According to GGA-PBEsol, Be-doped rock-salt CaO (2 Be replacing Ca in 16 formula units) (one quasi-random cell, stress-free) (remark: not checked against measurements) has an energy relative to 0.875 rock-salt CaO + 0.125 wurtzite BeO of 201.1 meV per formula unit.